{"compound": "S-doped Σ9 (221)[1-10] symmetric tilt grain boundary of fcc Cu", "system": "X_Cu substitutional at the GB, distance to GB plane 0.5 Å, one X atom per 0.77 nm²", "method": "r2SCAN", "remark": "this method missed its lab check", "segregation energy from a substitutional site in bulk Cu (negative if bound) [eV]": -0.75}
{"compound": "pristine Ru(0001)", "system": "(benzene)(1,3-cyclohexadiene)ruthenium adsorbed, in-plane cell area 1.01 nm²", "method": "r²SCAN+rVV10", "remark": "crowded by its periodic images; the adsorbed molecule has a nearly broken bond", "change in the cell's dipole moment on adsorption (positive if its positive end points outward) [e Å]": 0.83, "change in work function on adsorption [eV]": -1.53, "zero-point correction to the adsorption energy [eV]": -0.16, "harmonic entropy of adsorption (250 °C, 1 bar) [J/(mol K)]": -228}
{"compound": "cleavage of CH4* into CH3* and H* on Ir(111) with 7.8 CH3 per nm² preadsorbed", "system": "slab cell with a surface area of 1.03 nm²", "method": "optB88-vdW//rev-vdW-DF2", "remark": "the same calculation in rev-vdW-DF2 missed its lab check on clean surfaces' barriers; the barrier may be too high, as the path starts above the reactants' lowest state", "activation barrier from the adsorbed reactant [eV]": 1.99, "reverse activation barrier from the separately adsorbed products [eV]": 0.71, "energy of the transition state relative to the gas-phase reactant [eV]": 1.83, "energy of the transition state less that on the clean surface, both relative to the gas [eV]": 1.31}
{"compound": "short-circuited Al(111)/wurtzite Ga0.67Sc0.33N(0001)/Al(111) capacitor", "system": "8 cation planes thick, ordered alloy with zigzag chains of the rarer cation, fcc Al strained to fit the film, single domain, planes counted from the interface that the polarization points away from", "method": "r²SCAN+rVV10", "remark": "not checked against measurements; an electrode reconstructed; an interface reacted", "out-of-plane polar cation-anion offset in cation plane 1 [Å]": 2.32, "out-of-plane polar cation-anion offset in cation plane 2 [Å]": 0.59, "out-of-plane polar cation-anion offset in cation plane 3 [Å]": 0.60, "out-of-plane polar cation-anion offset in cation plane 4 [Å]": 0.59, "out-of-plane polar cation-anion offset in cation plane 5 [Å]": 0.59, "out-of-plane polar cation-anion offset in cation plane 6 [Å]": 0.59}
{"compound": "a free-standing (011) film of 8 cation layers cut from polar orthorhombic (Pca21) HfO2", "system": "polar axis c, with 1 × (O replaced by 2 Cl) on each face per 37 Å² cell", "method": "PBEsol on r²SCAN+rVV10 geometries", "remark": "not checked against measurements; it may have no barrier to the lower form; only metastable", "vacuum level at the polarization's positive face minus that at its negative face [eV]": -1.24}
{"compound": "4H-SiC", "system": "pair made of antisite C on the Si sublattice and an O substitutional on C (CSi–OC), minimum-energy configuration at every charge state", "method": "r2SCAN", "remark": "not checked against measurements", "lowest principal value of the elastic dipole (positive if it expands the crystal) (charge +1, Fermi level at the valence band top) [eV]": -22.4, "middle principal value of the elastic dipole (positive if it expands the crystal) (charge +1, Fermi level at the valence band top) [eV]": -16.5, "highest principal value of the elastic dipole (positive if it expands the crystal) (charge +1, Fermi level at the valence band top) [eV]": 5.7}
{"compound": "Ar–Ar pair (neutral atoms, isolated)", "system": "lowest-lying state found, measured from the free-atom dissociation limit", "method": "scalar-relativistic CCSD(T)", "remark": "the same calculation in r2SCAN missed its lab check on noble gases' repulsion below 80 eV", "interaction energy (3.25 Å apart) [eV]": 0.018}
{"compound": "N at the Σ11 (113)[1-10] symmetric tilt grain boundary in bcc Mo", "system": "1.01 solute atoms per nm²", "method": "r2SCAN", "remark": "this method missed its lab check", "segregation energy from its most stable site in bulk Mo (negative if bound) (most stable site) [eV]": -2.53}